Computed values

mullite-type Bi2Al4O9, V_Bi center | HSE06 (remark: further charges may be stable) | (+1/-2) charge transition level above the VBM 1.35 eV | (+1/-2) charge transition level below the CBM 2.75 eV | (-2/-3) charge transition level above the VBM 1.53 eV | (-2/-3) charge transition level below the CBM 2.57 eV
Y3ScO6 (R-3), Mg on Y's site | HSE06 (remark: further charges may be stable) | (+1/-1) charge transition level above the VBM 1.14 eV | (+1/-1) charge transition level below the CBM 5.04 eV
silicon-I, Fe_i center | HSE06 | (+1/0) charge transition level above the VBM 0.73 eV | (+1/0) charge transition level below the CBM 0.41 eV; vs measured: Si (Fd-3m): defect level above the valence band = 0.4 eV (single crystal, for Fe, interstitial, donor), defect level below the conduction band = 0.8 eV (for Fe, donor (+/0), interstitial)
Zn2Sn2As3N (C2), Sn on Zn's site | r2SCAN with HSE06 band edges (remark: further charges may be stable) | (+2/+1) charge transition level above the VBM 0.27 eV | (+2/+1) charge transition level below the CBM 0.01 eV | (+1/0) charge transition level above the VBM 0.28 eV | (+1/0) charge transition level below the CBM 0.00 eV
orthorhombic SrO2 (strontium peroxide) (#62), H_i center | r2SCAN with HSE06 band edges (remark: further charges may be stable) | (0/-1) charge transition level above the VBM 1.51 eV | (0/-1) charge transition level below the CBM 2.74 eV
Li6Ho(BO3)3 (P21/c), N on O's site, site 4e at 0.35 0.69 0.16 | HSE06 (remark: 4f levels left out) | (+1/0) charge transition level above the VBM 0.75 eV | (+1/0) charge transition level below the CBM 5.84 eV | (0/-1) charge transition level above the VBM 2.39 eV | (0/-1) charge transition level below the CBM 4.20 eV
tetragonal Cd3BeS4 (#121), S_Cd center, site 2a at 0 0 0 | DD-RSH-CAM | (+4/+3) charge transition level above the VBM 0.00 eV | (+4/+3) charge transition level below the CBM 3.25 eV | (+1/0) charge transition level above the VBM 1.02 eV | (+1/0) charge transition level below the CBM 2.23 eV | (0/-1) charge transition level above the VBM 2.22 eV | (0/-1) charge transition level below the CBM 1.03 eV
monoclinic LuY3O6 (#5), Ni_Lu center, site 2a at 0 0 0 | HSE06 (remark: further charges may be stable) | (-2/-3) charge transition level above the VBM 5.36 eV | (-2/-3) charge transition level below the CBM 0.23 eV